First-principles data

compound & space group & functional & remark & mixing energy relative to Si2C and Si2Ge in the Pm structure [meV per atom] \\
\hline
Si8GeC3 & Pm & GFN1-xTB (tight binding) & doubtful: the cell and its end members may not have kept one structure & -49.48 \\